Task: estimate the DFT (PBEsol) result for the (11-20) facet of ordered InAs₀.₆Sb₀.₄ in R3m (thickness t = 4.4 Å).
Answer: ionization potential 4.98 eV

Q: What does HSE06@PBE give for the (11-20) facet of CdAl₂HfO₆ in P-3m1 (thickness t = 5.1 Å)?
A: The ionization potential is 6.96 eV.

Task: estimate the DFT-LDA result for a nanosheet of 3R-MoSe₂ (1 layer thick).
Answer: ionization potential 5.61 eV

Task: estimate the r2SCAN+D3(BJ) result for a sheet of Ti4N4Cl3Br in Fmm2 (1 layer) (remark: doubtful).
Answer: ionization potential 6.79 eV

Task: estimate the HSE06@PBE result for a sheet of α-PtO2 in P-3m1 (3 layers).
Answer: ionization potential 8.03 eV

In experiments on CdTe (F-43m), the ionisation energy is 5.8 eV.
Task: estimate the HSE06@PBE result for the (10-10) surface of wurtzite CdTe in P63mc (4.0 Å film).
Answer: ionization potential 5.82 eV

Task: estimate the DFT (PBEsol) result for the (001) facet of orthorhombic perovskite CaTiO₃ (thickness t = 10.7 Å).
Answer: ionization potential 6.19 eV

Q: What does DFT-LDA give for the (110) surface of InAlN2 in I-42d (8.3 Å film)?
A: The ionization potential is 5.57 eV.